Simulation summary

At the HSE06+SOC level, electron transport in ordered BaZr<sub>0.75</sub>Ti<sub>0.25</sub>O<sub>3</sub> [I4mm] shows a (S²σ/τ)_max at room temperature of 15 ×10¹⁰ W/(m K² s), a (S²σ/τ)_max at T = 600 K of 44 ×10¹⁰ W/(m K² s) and a (S²σ/τ)_max at T = 900 K of 69 ×10¹⁰ W/(m K² s). According to r²SCAN+SOC, free holes in strontium monofluorophosphate [P2<sub>1</sub>/c] (remark: The holes are so heavy that they may hop rather than move in bands, which the calculation assumes) has a (S²σ/τ)_max at room temperature of 9.3 ×10¹⁰ W/(m K² s), a (S²σ/τ)_max at T = 600 K of 11 ×10¹⁰ W/(m K² s) and a (S²σ/τ)_max at T = 900 K of 11 ×10¹⁰ W/(m K² s).